Computed values

formula  space group  case  method  electron affinity [eV]  experimental value
γ-AlH<sub>3</sub>(010) slab  -  11.1-Å-thick slab  LDA  3.7  -
AlGaN2  P-4m2  (100) surface, 4.7 Å film  PBE+D3(BJ)  3.9  -
clausthalite (PbSe)  -  (001)-oriented surface, 9.3-Å-thick slab  r2SCAN  3.6  PbSe (Fm-3m): electron affinity = 4.2 eV
Pb<sub>2</sub>SSe(110) slab  P4/mmm, no. 123  6.0-Å-thick slab  PBEsol  3.0  -
InAl2As3  P3m1  (11-20) surface, 8.2 Å film  PBEsol  4.2  -
AlAs<sub>2</sub>Ga<sub>2</sub>Sb(100) slab  I-4m2, no. 119  8.4-Å-thick slab  PBE  4.0  -
O<sub>3</sub>Sb<sub>2</sub>(001) slab  Pccn, no. 56  10.8-Å-thick slab  PBE  3.1  -
CdHgSTe  R3m  (11-20) surface, 6.6 Å film  PBEsol  4.4  -